Computed values

[r2SCAN+rVV10] Co2Cu in P2/m, (001) surface plane, 18.2 Å film: electronic density of states near the Fermi level (within about 0.2 eV) = 0.655 states/eV per atom, spin polarisation of the electronic states near the Fermi level = -56.50 %, highest spin magnetic moment among all atomic sites = 1.967 Bohr magnetons
[GGA-PBE] zinc-blende SnGe (remark: doubtful): electronic density of states near the Fermi level (within about 0.2 eV) = 0.055 states/eV per atom
[PBEsol+D3(BJ)] hcp cadmium metal, (0001) surface plane, 10.6 Å film (remark: doubtful): electronic density of states near the Fermi level (within about 0.2 eV) = 0.225 states/eV per atom
[GGA-PBEsol] PtNiGeSi in Pmn2_1, (100) surface plane, 3.5 Å film: electronic density of states near the Fermi level (within about 0.2 eV) = 0.641 states/eV per atom
[GGA-PBEsol] LiIrGa2 in Fm-3m: electronic density of states near the Fermi level (within about 0.2 eV) = 0.386 states/eV per atom, ⟨vF⟩ = 8.172 10⁵ m/s
[r²SCAN] SnSi2CGe2 in I-4m2, (100) surface plane, 5.5 Å film (remark: doubtful): electronic density of states near the Fermi level (within about 0.2 eV) = 0.480 states/eV per atom
[GGA-PBEsol] TaSiC2 in P63mc, (11-20) surface, 4.8 Å film: electronic density of states near the Fermi level (within about 0.2 eV) = 0.311 states/eV per atom
[RPBE] ε-Ag3Sn in Pmmn, (100) surface plane, 7.3 Å film: electronic density of states near the Fermi level (within about 0.2 eV) = 0.317 states/eV per atom
[r²SCAN] PbGe in F-43m, (110) surface plane, 11.4 Å film (remark: doubtful): electronic density of states near the Fermi level (within about 0.2 eV) = 0.182 states/eV per atom
[GGA-PBE] C54 titanium disilicide in Fddd, (010) surface plane, 10.2 Å film: electronic density of states near the Fermi level (within about 0.2 eV) = 0.555 states/eV per atom
[GGA-PBEsol] RhCo in R-3m, (11-20) surface plane, 7.8 Å film: electronic density of states near the Fermi level (within about 0.2 eV) = 1.525 states/eV per atom, spin polarisation of the electronic states near the Fermi level = -21.03 %, highest spin magnetic moment among all atomic sites = 1.903 Bohr magnetons
[LDA] SrAg2Si2 in I4/mmm: electronic density of states near the Fermi level (within about 0.2 eV) = 0.285 states/eV per atom